{"compound": "cubic Li3SbS4", "space_group": "P-43m", "method": "HSE06", "computed E_gap [eV]": 2.38}
{"compound": "CaIn2Te4", "space_group": "I-42m", "method": "r2SCAN", "computed E_gap [eV]": 1.14}